crystal	case	method	remark	minimum principal static relative permittivity	second-largest principal static dielectric constant	largest principal static dielectric constant
perovskite CaTiO3 with 1 Nd for Ca and 1 Al for Ti in 8 formula units	one quasi-random cell, stress-free, space group P1, pseudocubic axes a ≤ b ≤ c, single domain at 0 K and fixed strain	PBEsol	the same calculation in r2SCAN+rVV10 missed its lab check; the perovskite cell's tilts and polarity may come from its cation order; the cell is polar, so this may be a frozen ferroelectric's response; r2SCAN+rVV10 overestimates undoped CaTiO3's permittivity	107	186	266
perovskite SrZrO3 with 1 In for Zr and 1 Ta for Zr in 8 formula units	lowest arrangement found, stress-free, space group P-1, pseudocubic axes a ≤ b ≤ c, single domain at 0 K and fixed strain	r2SCAN+rVV10 with PBEsol's Born charges and ε∞	this method missed its lab check	30.3	35.8	37.6